formula & symmetry & system & functional & remark & result \\
\hline
AuCl$_{4}$K & P2$_{1}$/c, no. 14 & platinum at the gold position (site 2 of 2), 1 out of 4 & DFT (PBE) & - & substitution energy 0.28 eV \\
BiSSbTe$_{2}$ & Pm, no. 6 & - & PET-OMat-S (machine-learned potential) & - & bulk modulus 13 GPa \\
BaHfO$_{6}$SrTi & I-4, no. 82 & - & r2SCAN meta-GGA & doubtful & hole mass (harmonic mean over directions) 1.370 m_e \\
FeMnNi$_{2}$ & Pmmm, no. 47 & - & DFT (PBE) & - & volume 11.8 Å³ per atom \\
C$_{3}$GeSi$_{3}$Sn & R3m, no. 160 & neutral silicon vacancy (site 3 of 3), relative to the pure elements, supercell of 32 atoms & DFT (PBEsol) & doubtful & formation energy -0.71 eV \\
Cl$_{6}$Cs$_{2}$Hf (1 1 1) surface & Fm-3m, no. 225 & d$_{slab}$ = 11.9 Å & DFT (PBEsol) & - & surface energy 0.06 J/m² \\
AlGaO$_{3}$ & Cm, no. 8 & - & DFT (PBEsol) & - & formation energy -2.53 eV per atom \\
Ca$_{2}$SeTe (11-20) surface & R3m, no. 160 & d$_{slab}$ = 4.7 Å & PET-OMat-S+D3(BJ) (machine-learned potential) & - & surface energy 0.47 J/m² \\
NbO$_{8}$Sc$_{2}$Ta & P2, no. 3 & - & DFT (PBEsol) & doubtful & hole mass (harmonic mean over directions) 3.040 m_e \\
S$_{2}$W & P6$_{3}$/mmc, no. 194 & free-standing 2D crystal, 3-layer slab & vdW-DF & - & cleavage energy 0.32 J/m² \\
AsIn$_{3}$PSb (11-20) surface & P3m1, no. 156 & d$_{slab}$ = 4.4 Å & PBE+D3 & - & computed smallest direct gap 1.728 eV \\
NaYS2 & R-3m & (11-20) surface, 8.0 Å film & BLYP & - & computed smallest direct gap 2.393 eV \\